We ran DFT-r2SCAN on F4GaLi [No. 65] and found that its electron effective mass is 0.64 electron masses. When AsB5N2P2 [No. 8] is calculated with GFN1-xTB (tight binding), the electron effective mass is 0.58 electron masses. When VSn2I6 [C2/m] is calculated with r²SCAN+rVV10 (remark: doubtful), the electron effective mass is 1.51 electron masses. We ran DFT-r2SCAN on GaN6Sc3Y2 [No. 187] and found that its electron effective mass is 0.54 electron masses. We ran DFT-r2SCAN on Ga2O7Si2 [No. 227] and found that its electron effective mass is 0.31 electron masses. When BaO3Zn2 [No. 71] is calculated with HLE17, the electron effective mass is 0.35 electron masses. We ran PBEsol+D3(BJ) on AuGaS2 [No. 84] (remark: doubtful: it relaxed to a cell whose proportions differ from the given one's by over 8%) and found that its electron effective mass is 0.73 electron masses. We ran DFT-HSE06 on CdHg4S2Se3 [Imm2] and found that its electron effective mass is 0.03 electron masses.